Calculated properties

compound	case	functional	remark	minimum adsorbate–surface Co–Si distance [Å]	d$_{min}$(Co_ads-Co_surf) [Å]	minimum adsorbate–surface Cl–Si distance [Å]	longest intra-adsorbate Co-Cl bond length [Å]
CoCl$_2$* on Co/Si-terminated CoSi(100) with Si* preadsorbed at 13.7 nm⁻²	surface cell area 1.17 nm²	rev-vdW-DF2	it may split as it lands	2.25	2.62	2.21	2.53